Ru2ZnMo3V6 (space group No. 71); MACE-MPA-0 (machine-learned potential); Hill-averaged shear modulus GH: 85.90 GPa; Hill-averaged Young's modulus: 230.7 GPa; Voigt-Reuss-Hill Poisson ratio ν_VRH: 0.343; polycrystalline longitudinal sound velocity: 6.503 km s⁻¹; speed of sound (shear waves, polycrystal): 3.183 km s⁻¹; Debye characteristic temperature from elastic data: 441.1 K
Hf2NbSb (space group P4/mmm); PET-OMat-S (machine-learned potential); Hill-averaged shear modulus GH: 60.55 GPa; Hill-averaged Young's modulus: 156.3 GPa; second-order elastic constant C11: 194.3 GPa; second-order elastic constant C12: 118.5 GPa; second-order elastic constant C13: 63.64 GPa; second-order elastic constant C33: 241.6 GPa